cubic Au1 Ta1 Zn2 (space group #225) | MACE-MPA-0 (machine-learned potential) | bulk modulus K: 131 GPa
trigonal As1 Ga1 Ge1 S1 (space group #156) | rev-vdW-DF2 | bulk modulus K: 32 GPa
tetragonal Al1 Na1 S2 (space group #115) | GAM | bulk modulus K: 45 GPa
ZnPdCuSn (space group I-4m2) | MACE-MPA-0 (machine-learned potential) | bulk modulus K: 104 GPa